Crystal  Space group  Method  Average volume per atom [Å^3/atom]
Pb2MgSn2S5  R-3m  PET-OMat-S (machine-learned potential)  24.4
ordered In₀.₅Al₀.₅P₀.₅Sb₀.₅  Pmm2  AM05  27.0